| compound | system | method | remark | net Bader charge per unit area of the lower TaN [e/nm²] | Bader net charge per unit area, upper NiSi [e/nm²] |
|---|---|---|---|---|---|
| the Ta-terminated rock-salt TaN(111) / MnP-type NiSi(010) junction | listed from the bottom up, matched at 10:3 surface cells, strained by up to 1.7%, each crystal's close-packed rows turned from the last one's by 7° | r²SCAN | an idealized interface; a lower structure may exist | 5.6 | -5.6 |